DFT results

| crystal | space group | theory | remark | formation energy [eV atom⁻¹] |
|---|---|---|---|---|
| GeSnSbCl | Amm2 | TPSS | doubtful: it includes the strain energy of another functional's geometry | -0.15 |